{"compound": "fergusonite YNbO4", "space_group": "C2/c", "observed": "density = 5.52 g/cm³", "method": "DFT (PBE)", "density [g/cm3]": 5.40, "E_coh [eV/atom]": 7.12}
{"compound": "CaTa2O6", "space_group": "P-31m", "observed": "CaTa2O6 (phase not stated): band gap = 4.0 eV", "method": "hybrid DFT (HSE06)", "theoretical electronic band gap [eV]": 5.85}
{"compound": "Sr2Ca2Mn3O9", "space_group": "Imm2", "method": "r2SCAN+U", "total magnetic moment per atom [μ_B/atom]": 0.00}
{"compound": "orthorhombic FeKOSe", "space_group": "Ima2", "method": "DFT (r2SCAN)", "ΔHf [eV/atom]": -1.37}
{"compound": "Ba2Ag2NiO2S2", "space_group": "I4/mmm", "method": "DFT (r2SCAN)", "ΔHf [eV/atom]": -1.47}
{"compound": "trigonal Be₂CaAsP", "space_group": "P3m1", "method": "the RPA on formation and cohesion (on PBEsol's orbitals)", "E_coh (RPA) [eV/atom]": 3.60}
{"compound": "orthorhombic CuNi₂Zr", "space_group": "Pmmn", "method": "DFT (r2SCAN)", "total magnetic moment per atom [μ_B/atom]": 0.00}
{"compound": "hexagonal Mo₃BaS₃", "space_group": "P6₃/m", "method": "DFT (r2SCAN)", "density [g/cm3]": 5.97, "energy relative to the most stable decomposition products [meV atom⁻¹]": 71, "E_coh [eV/atom]": 5.05, "density of states at the Fermi level [per eV per atom]": 0.31}
{"compound": "orthorhombic Ta₃O₇F", "space_group": "Cmm2", "method": "DFT (r2SCAN)", "density [g/cm3]": 8.39, "E_coh [eV/atom]": 7.21}
{"compound": "tetragonal Be₃Ni", "space_group": "I4/mmm", "method": "DFT (r2SCAN)", "volume per atom [A^3/atom]": 8.3}
{"compound": "cubic Fe₅Lu₃O₁₂", "space_group": "Ia-3d", "observed": "density = 7.128 g/cm³ (garnet)", "method": "r2SCAN+U", "density [g/cm3]": 7.15, "energy relative to the most stable decomposition products [meV atom⁻¹]": 10}
{"compound": "rhombohedral Au₃Cs₃Sb₂", "space_group": "R-3m", "method": "hybrid DFT (HSE06)", "theoretical electronic band gap [eV]": 1.80}
{"compound": "KNaAg2(CO3)2", "space_group": "Cm", "method": "DFT (r2SCAN)", "total magnetic moment per atom [μ_B/atom]": 0.00}
{"compound": "cubic Ga₃Y", "space_group": "Pm-3m", "method": "DFT (r2SCAN)", "volume per atom [A^3/atom]": 19.1}
{"compound": "rhombohedral PbRhLi₂", "space_group": "R-3m", "method": "DFT (r2SCAN)", "ΔHf [eV/atom]": -0.34}
{"compound": "CuWO4", "space_group": "P21", "observed": "CuWO4 (P-1): formation enthalpy = -1105 kJ/mol, or -1.9088 eV/atom (298 K)", "method": "DFT (r2SCAN)", "ΔHf [eV/atom]": -1.71}